DFT results

an intermediate of the gas-phase ligand exchange MoO2I2 + TiCl4 → MoO2ClI + TiCl3I, singlet, with both the old and the new bonds | ωB97X-D3(BJ) | interatomic distance R(Mo-I) for the bond cleaved during the reaction: 2.75 Å | MBO of the Mo–I bond that breaks in the reaction: 0.71 | interatomic distance R(Ti-Cl) for the bond cleaved during the reaction: 2.43 Å | MBO of the Ti–Cl bond that breaks in the reaction: 0.62 | Mo–Cl separation for the bond created by the reaction: 2.52 Å | Mayer bond order of the new Mo–Cl bond made by the reaction: 0.55